At the r2SCAN+U level, Cu3Ni4ZrO12 [Im-3] shows a magnetic moment at the Cu site of 0.33 Bohr magnetons, a magnetic moment at the Ni site of 1.14 Bohr magnetons and a magnetic moment at the O site of -0.06 Bohr magnetons.
According to DFT (r2SCAN), Li3Cr2PaSe6 (lithium chromium protactinium selenide) [C2/m] has a magnetic moment at the Cr site of 3.47 Bohr magnetons and a magnetic moment at the Pa site of 0.68 Bohr magnetons.